Q: What does PBE0-D3(BJ)/SMD//B3LYP-D4 give for Al–O bond cleavage in Al(OH)F(H2O)-OAl(OH)2(H2O) (a cluster model of Al2O3) by HCl in aqueous solution (3 more waters included explicitly, 1 mol dm⁻³ etchant with its components already associated, metal first takes up the new ligand) (remark: this method missed its lab check; the change with temperature is unreliable; the metal has fewer neighbors than in many solids, so may react far more easily than its film; the metal may hold too few waters; ωB97M-V's barriers on metals are below measured ones; forms with a further bridge, which can be much lower, were left out)?
A: The log10 k (Eyring, per bond, k in s⁻¹, 80 °C, 1 M preassociated etchant) is 2.9.

Q: What does LC-ωPBE-D3(BJ)/SMD//B3LYP-D4 give for the aqueous cleavage of the Ge-Ge bond of GeH2(OH)-GeH3 (a cluster model of germanium) by OH⁻ with N(CH3)4⁺ (3 further explicit waters, etchant at 1 mol/L, its parts already together, associative path) (remark: this method missed its lab check; the change with temperature is unreliable; ωB97M-V's barriers for Ge and SiGe are far above those from measured etch rates)?
A: The log10 k (Eyring, per bond, k in s⁻¹, 80 °C, 1 M preassociated etchant) is 0.0.

Q: What does LC-ωPBE-D3(BJ)/SMD//B3LYP-D4 give for the aqueous cleavage of the Si-H bond of Si(OSiH3)3-H (a cluster model of silicon's native oxide) by water (helped by ethylenediamine) (3 further explicit waters, etchant at 1 mol/L, associative path) (remark: this method missed its lab check; the change with temperature is unreliable)?
A: The log10 of the per-bond transition state theory rate in s⁻¹ at 80 °C in 1 M etchant is 2.3.

Q: What does r2SCAN-D4/SMD//B3LYP-D4 give for Si-O bond breaking by acid hydrolysis (H3O⁺, aqueous) in the Si(CH3)F2-OSiH3 cluster model of a low-dielectric-constant organosilicate (associative pathway, 3 additional explicit waters, etchant concentration 1 mol/L) (remark: this method missed its lab check; the change with temperature is unreliable; probably too high, as the hydronium must stay beside the bond)?
A: The log10 of the per-bond transition state theory rate in s⁻¹ at 80 °C in 1 M etchant is -2.1 and the log10 of the per-bond transition state theory rate in s⁻¹ at 160 °C in 1 M etchant is -1.3.

Task: estimate the ωB97M-V/C-PCM//B3LYP-D4 result for silicon–oxygen bond rupture by HF together with a second HF in water for the Si(CH3)2(OH)–OSiH3 cluster representing a low-k organosilicate (3 more waters included explicitly, 1 mol dm⁻³ etchant with its components already associated, proceeds associatively) (remark: this method missed its lab check; the change with temperature is unreliable).
Answer: log10 k (Eyring, per bond, k in s⁻¹, 80 °C, 1 M preassociated etchant) -0.6

Task: estimate the LC-ωPBE-D3(BJ)/SMD//B3LYP-D4 result for the acid hydrolysis of the Si–Cl bond in Si(SiH3)3–Cl (a cluster model of halogen-etched silicon) by H3O⁺ in aqueous solution (6 more waters included explicitly, 1 mol dm⁻³ etchant, proceeds directly with no adduct) (remark: this method missed its lab check; the change with temperature is unreliable; probably too high, as the hydronium must stay beside the bond).
Answer: log10 of the per-bond transition state theory rate in s⁻¹ at 80 °C in 1 M etchant 4.1 and log10 of the per-bond transition state theory rate in s⁻¹ at 160 °C in 1 M etchant 4.0

Task: estimate the PBE0-D3(BJ)/SMD//B3LYP-D4 result for the aqueous cleavage of the Si-H bond of Si-H on the dimer of a nine-atom cage cut from Si(100) and capped with H (a cluster model of silicon) by HF with H3O⁺ (3 further explicit waters, etchant at 1 mol/L, its parts already together, direct path with no adduct) (remark: this method missed its lab check; the change with temperature is unreliable).
Answer: log10 k (Eyring, per bond, k in s⁻¹, 80 °C, 1 M preassociated etchant) -7.9

Q: What does LC-ωPBE-D3(BJ)/SMD//B3LYP-D4 give for rupture of the Si-O bond in Si(OH)3-OC2H5, a deposited SiO2 cluster model, by H3PO4 (aq) (associative pathway, 3 additional explicit waters, etchant concentration 1 mol/L) (remark: this method missed its lab check; the change with temperature is unreliable)?
A: The log10 of the per-bond transition state theory rate in s⁻¹ at 80 °C in 1 M etchant is 2.2 and the log10 of the per-bond transition state theory rate in s⁻¹ at 160 °C in 1 M etchant is 2.0.

Q: What does r2SCAN-D4/SMD//B3LYP-D4 give for the aqueous cleavage of the Si-N bond of Si(OH)3-NHSi(NH2)3 (a cluster model of silicon nitride) by HF (3 further explicit waters, etchant at 1 mol/L, associative path) (remark: this method missed its lab check; the change with temperature is unreliable; ωB97M-V's Si-N barriers are far below those from measured etch rates)?
A: The log10 of the per-bond transition state theory rate in s⁻¹ at 80 °C in 1 M etchant is 5.7.

Task: estimate the PBE0-D3(BJ)/SMD//B3LYP-D4 result for the Ge-Ge bond-breaking attack of OH⁻(aq) on the GeH2(GeH3)-GeH3 cluster model of germanium (2 more waters included explicitly, 1 mol dm⁻³ etchant, proceeds directly with no adduct) (remark: this method missed its lab check; the change with temperature is unreliable; ωB97M-V's barriers for Ge and SiGe are far above those from measured etch rates).
Answer: log10 of the per-bond transition state theory rate in s⁻¹ at 80 °C in 1 M etchant -2.2

Q: What does r2SCAN-D4/SMD//B3LYP-D4 give for OH⁻ attack on a Zr(OH)3-OZr(OH)3 cluster representing ZrO2 with Zr–O bond rupture in aqueous medium (reactants plus 3 explicit H2O, etchant conc. 1 M, hydrolysis route) (remark: this method missed its lab check; the change with temperature is unreliable; the metal has fewer neighbors than in many solids, so may react far more easily than its film; the metal may hold too few waters; ωB97M-V's barriers on metals are below measured ones; forms with a further bridge, which can be much lower, were left out)?
A: The log10 of the per-bond transition state theory rate in s⁻¹ at 80 °C in 1 M etchant is 6.4.

Q: What does LC-ωPBE-D3(BJ)/SMD//B3LYP-D4 give for the aqueous cleavage of the Sn-O bond of Sn(OH)3-OSn(OH)2CH3 (a cluster model of a tin-oxo resist) by acid hydrolysis with H3O⁺ (reactants plus 3 explicit H2O, etchant conc. 1 M, hydrolysis route) (remark: this method missed its lab check; the change with temperature is unreliable; the metal has fewer neighbors than in many solids, so may react far more easily than its film; the metal may hold too few waters; ωB97M-V's barriers on metals are below measured ones; forms with a further bridge, which can be much lower, were left out)?
A: The log10 of the per-bond transition state theory rate in s⁻¹ at 80 °C in 1 M etchant is 8.1 and the log10 of the per-bond transition state theory rate in s⁻¹ at 160 °C in 1 M etchant is 8.8.

Q: What does DLPNO-CCSD(T)/CBS//B3LYP-D4 plus ωB97M-V/SMD solvation give for the aqueous cleavage of the Si-H bond of SiH3-H by water (helped by H3PO4) (3 further explicit waters, etchant at 1 mol/L, direct path with no adduct) (remark: this method missed its lab check; the change with temperature is unreliable)?
A: The log10 of the per-bond transition state theory rate in s⁻¹ at 80 °C in 1 M etchant is -9.5 and the log10 of the per-bond transition state theory rate in s⁻¹ at 160 °C in 1 M etchant is -6.8.

Task: estimate the ωB97M-V/C-PCM//B3LYP-D4 result for the reaction of neutral HF with SiF3-CH2NH2 in water that breaks the Si-C bond (cluster model of an as-made or post-plasma low-k film) (associative pathway, 3 additional explicit waters, etchant concentration 1 mol/L) (remark: this method missed its lab check; the change with temperature is unreliable).
Answer: log10 of the per-bond transition state theory rate in s⁻¹ at 80 °C in 1 M etchant -4.7

Task: estimate the LC-ωPBE-D3(BJ)/SMD//B3LYP-D4 result for the aqueous cleavage of the Si-N bond of Si(CH3)2(NH2)-NHSiH3 (a cluster model of SiCN) by H3PO4 with H3O⁺ (3 further explicit waters, etchant at 1 mol/L, its parts already together, associative path) (remark: this method missed its lab check; the change with temperature is unreliable; the vibrations don't confirm a saddle; ωB97M-V's Si-N barriers are far below those from measured etch rates).
Answer: log10 k (Eyring, per bond, k in s⁻¹, 80 °C, 1 M preassociated etchant) 9.8 and log10 k (Eyring, per bond, k in s⁻¹, 160 °C, 1 M preassociated etchant) 10.4

Task: estimate the ωB97M-V/C-PCM//B3LYP-D4 result for acidic hydrolytic cleavage of the Ge-O bond joining GeF3 and OSi(OH)3 by H3O⁺ in aqueous solution, as a cluster model of germanium silicate (associative pathway, 3 additional explicit waters, etchant concentration 1 mol/L) (remark: this method missed its lab check; the change with temperature is unreliable).
Answer: log10 of the per-bond transition state theory rate in s⁻¹ at 80 °C in 1 M etchant 3.6 and log10 of the per-bond transition state theory rate in s⁻¹ at 160 °C in 1 M etchant 3.4

Task: estimate the ωB97M-V/C-PCM//B3LYP-D4 result for the wet-etch reaction in which HF in water breaks the Si-Si bond of silicon modeled as a Si(SiH3)(OH)2-SiH3 cluster (no additional explicit waters, 1 M etchant, direct pathway without adduct formation) (remark: this method missed its lab check; the change with temperature is unreliable).
Answer: log10 of the per-bond transition state theory rate in s⁻¹ at 80 °C in 1 M etchant -10.9

Task: estimate the PBE0-D3(BJ)/SMD//B3LYP-D4 result for aqueous-phase B–O bond scission by H2O, assisted by H3PO4, in the BF2–OSi(OH)3 cluster model of borosilicate glass (associative pathway, 3 additional explicit waters, etchant concentration 1 mol/L) (remark: this method missed its lab check; the change with temperature is unreliable; a deeper minimum may come first, from which it would be higher).
Answer: log10 of the per-bond transition state theory rate in s⁻¹ at 80 °C in 1 M etchant 5.9 and log10 of the per-bond transition state theory rate in s⁻¹ at 160 °C in 1 M etchant 7.4

Task: estimate the ωB97M-V/C-PCM//B3LYP-D4 result for Sn-O bond breaking in Sn(OH)3-OIn(OH)2(H2O) by aqueous HF, as a cluster model of an oxide of In, Ga, Zn or Sn (IGZO, ITO and the like) (microsolvated by 3 extra waters, 1 mol/L etchant, metal binds the entering ligand first) (remark: this method missed its lab check; the change with temperature is unreliable; the metal has fewer neighbors than in many solids, so may react far more easily than its film; the metal may hold too few waters; ωB97M-V's barriers on metals are below measured ones; forms with a further bridge, which can be much lower, were left out).
Answer: log10 of the per-bond transition state theory rate in s⁻¹ at 80 °C in 1 M etchant 6.2

Q: What does LC-ωPBE-D3(BJ)/SMD//B3LYP-D4 give for the Ti-N bond-breaking reaction in wet etching of an oxidized titanium nitride surface (modeled as the cluster Ti(OH)3-NHTi(OH)3) by aqueous H2PO4⁻ (microsolvated by 3 extra waters, 1 mol/L etchant, metal binds the entering ligand first) (remark: this method missed its lab check; the change with temperature is unreliable; a lower path may exist; another path, with a much lower barrier, may be taken instead; the metal has fewer neighbors than in many solids, so may react far more easily than its film; the metal may hold too few waters; ωB97M-V's barriers on metals are below measured ones; forms with a further bridge, which can be much lower, were left out)?
A: The log10 of the per-bond transition state theory rate in s⁻¹ at 80 °C in 1 M etchant is 7.5 and the log10 of the per-bond transition state theory rate in s⁻¹ at 160 °C in 1 M etchant is 8.8.

Task: estimate the DLPNO-CCSD(T)/CBS//B3LYP-D4 plus ωB97M-V/SMD solvation result for OH⁻ attack on the Ge-O bond of Ge(OH)3-OH in water (associative pathway, 3 additional explicit waters, etchant concentration 1 mol/L) (remark: this method missed its lab check; the change with temperature is unreliable).
Answer: log10 of the per-bond transition state theory rate in s⁻¹ at 80 °C in 1 M etchant 5.9

Q: What does ωB97M-V/C-PCM//B3LYP-D4 give for F⁻-induced rupture of the Si–Si bond in the model SiGe cluster Si(OH)3-Si(SiH3)(GeH3)2 in water (associative pathway, 3 additional explicit waters, etchant concentration 1 mol/L) (remark: this method missed its lab check; the change with temperature is unreliable)?
A: The log10 of the per-bond transition state theory rate in s⁻¹ at 80 °C in 1 M etchant is 4.8.

Task: estimate the PBE0-D3(BJ)/SMD//B3LYP-D4 result for the reaction of H3O⁺(aq) with the Ga2O3 model cluster Ga(OH)2(H2O)-OGa(OH)2(H2O) that hydrolyzes the Ga–O bond (reactants plus 3 explicit H2O, etchant conc. 1 M, hydrolysis route) (remark: this method missed its lab check; the change with temperature is unreliable; the metal has fewer neighbors than in many solids, so may react far more easily than its film; the metal may hold too few waters; ωB97M-V's barriers on metals are below measured ones; forms with a further bridge, which can be much lower, were left out).
Answer: log10 of the per-bond transition state theory rate in s⁻¹ at 80 °C in 1 M etchant 7.8 and log10 of the per-bond transition state theory rate in s⁻¹ at 160 °C in 1 M etchant 6.4

Q: What does LC-ωPBE-D3(BJ)/SMD//B3LYP-D4 give for H3PO4-induced Si–O bond scission in Si(CH3)F2–OSiH3 (low-k OSG cluster model) in water (associative pathway, 3 additional explicit waters, etchant concentration 1 mol/L) (remark: this method missed its lab check; the change with temperature is unreliable)?
A: The log10 of the per-bond transition state theory rate in s⁻¹ at 80 °C in 1 M etchant is 1.4 and the log10 of the per-bond transition state theory rate in s⁻¹ at 160 °C in 1 M etchant is 1.5.